Computed values

With HSE06, we obtain for a Bi-for-Te substitution (Bi_{Te}) (next to 3 Cd and 1 Hg) in Cd5HgSe4Te2 (Cm) (1 in 6) (remark: doubtful) a substitutional energy of 2.2 eV. Calculations on a Se-for-Te substitution (Se_{Te}) (site 7 of 8) in Mo2NbTe8W (Pm) (1 in 32) with r2SCAN+D3(BJ) yield a substitutional energy of -0.4 eV. With TM, we obtain for P substituting for S (next to 3 Cr and 1 Mg) in Mg2InCr3S8 (R-3m) (1 in 16) (remark: not the ground state; doubtful: it includes the strain energy of another functional's geometry) a substitutional energy of 2.4 eV. Calculations on a Hf-for-vanadium substitution (Hf_{V}) in Cl4FK2V (P4/mmm) (1 in 4) with r²SCAN (remark: doubtful: two programs disagree under PBEsol) yield a substitutional energy of -3.3 eV.